DFT results

Q: What does r2SCAN meta-GGA give for Ru at the Rh Σ3 (111)[1-10] symmetric tilt GB (fcc) (solute concentration at the boundary of 1 atom/0.75 nm²) (remark: not checked against measurements; the host has moments that may be an artifact)?
A: The free-surface segregation energy, ΔE_seg^FS, relative to substitutional solute in bulk Rh, with the solute where cleavage leaves it (negative = segregation favored) is 0.29 eV.